First-principles data

Mo2TaN3 (space group P3m1, #156) by DFT-r2SCAN -> density 11.13 g/cm³, cohesive energy 6.37 eV/atom, states at Fermi level 0.277 per eV per atom
Pd9Ni2MgTe2 (space group Pm, #6) by DFT-r2SCAN -> volume 15.9 Å³ per atom
MgGaIrO5 (space group P-1) by DFT-r2SCAN -> volume 10.1 Å³ per atom
Ta2HfO7 (space group Pna21, #33) by r²SCAN+rVV10 -> density 9.68 g/cm³, energy above competing phases 64 meV/atom, cohesive energy 7.62 eV/atom
Cu2Mg3ZnO6 (space group C2/m) by DFT-r2SCAN -> shear modulus 83 GPa, Young's modulus 212 GPa
Au2Cu2Mn4N (space group I4/mmm, #139) by DFT-r2SCAN -> shear modulus 61 GPa, Young's modulus 157 GPa
Ti2NaGe2NOF18 (space group P1, #1) by DFT-r2SCAN -> density 3.19 g/cm³, energy above competing phases -5 meV/atom, cohesive energy 4.46 eV/atom
Fe16Ti3Zr4Sc (space group R3m, #160) by DFT-r2SCAN -> density 7.01 g/cm³, energy above competing phases 2 meV/atom, cohesive energy 5.02 eV/atom, states at Fermi level 0.59 per eV per atom
TiGa2O2 (space group P21212, #18) by DFT-r2SCAN (remark: the magnetic order is undecided) -> largest atomic moment 0.37 μB, magnetisation 0.05 T, size of the spin polarisation at Fermi level 57 %, lead of parallel spins over the best other order 2 meV per magnetic atom
Co4Fe3B3 (space group P63mc, #186) by DFT-r2SCAN -> bulk modulus 217 GPa
InMo2Ti (space group P4/nmm, #129) by DFT-r2SCAN -> formation energy -0.12 eV per atom
NbGa2O5 (space group Cc, #9) by DFT-r2SCAN -> density 5.50 g/cm³, energy above competing phases 38 meV/atom, cohesive energy 5.62 eV/atom